Simulation summary

| Formula | Case | Theory | Remark | QCC C_Q for In-115 [MHz] | Electric field gradient asymmetry parameter |
|---|---|---|---|---|---|
| a-InGaZnO$_{4}$ model prepared by cooling at 3 K/ps | In atom (with a share of the trapped electrons; neighbours O at 2.16, 2.30, 2.33 and 2.42 Å; nearest metal Zn at 2.66 Å; 3.46 Å from the defect) at interstitial H (charge -1; as a hydroxyl; nearest metals Zn at 2.3 Å, Zn at 2.6 Å, Zn at 2.6 Å, In at 2.7 Å and Zn at 2.9 Å) | LAK on r²SCAN geometries | such values missed their lab check, which had only other elements; a learned potential made the glass; metals trap two of the electrons, and in HSE06 such forms are almost never as stable as charge +1; includes a lasting rearrangement of the glass | -311 | 0.26 |